Computed values

intermetallic HfPtGa6 [R-3m, rhombohedral] | SevenNet-l3i5 (machine-learned potential) (remark: doubtful: it relaxed to a cell whose proportions differ from the given one's by over 8%) | formation energy -0.30 eV per atom
MgHfAs2 (magnesium hafnium arsenide) [R3m, rhombohedral], (11-20) face, 9.5 Å thick layer | r2SCAN+SOC | density of states within about 0.2 eV of the Fermi energy 0.161 states/eV per atom
CdHg2S2Se [Cmc21] | PET-MAD-S 1.6 (machine-learned potential) | formation energy -0.42 eV per atom
intermetallic La2Ir3AgGa4 [P-4m2, tetragonal], neutral interstitial Ir (Ir_i), pure-element reservoirs, 30-atom supercell | r²SCAN | ΔEf 0.70 eV
La2SbSe [R-3m, rhombohedral], (11-20) face, 4.4 Å thick layer | HSE06 (remark: doubtful: it includes the strain energy of another functional's geometry) | surface energy per unit area 0.84 J m⁻²
Sr2AgGa3Ge4 [P-4m2], neutral Ag-on-Ga antisite (5-fold site), 30-atom cell | HSE03 | density of states within about 0.4 eV of the Fermi energy 0.282 states/eV per atom
intermetallic Cr3Pd2, (110) surface slab, around 8 Å in thickness | rev-vdW-DF2 | density of states within about 0.2 eV of the Fermi energy 0.953 states/eV per atom
intermetallic CaRhZn2 [Cmcm, orthorhombic] | PBEsol | formation energy -0.38 eV per atom